- dissociation of SiCl3OC(CH3)(CHC(CH3)(O))* into SiCl2OC(CH3)(CHC(CH3)(O))* and Cl* on Ru/Si-terminated RuSi(110) (CsCl structure): rev-vdW-DF2 breaking Si-Cl bond distance at the TS 2.22 angstrom, magnitude of the TS imaginary frequency with the slab atoms held fixed 50 1/cm, net adsorbate charge at the transition state from Bader analysis -1.18 e, zero-point vibrational energy correction to the forward reaction barrier -0.03 eV